Simulation summary

formula  space group  method  electronic density of states near the Fermi level (within about 0.4 eV) [states/eV per atom]  near-E$_F$ spin polarization [%]  highest spin moment of any atom [μB]
MgMn$_4$O$_8$  F$\bar{4}$3m  revPBE  0.383  -79.12  2.150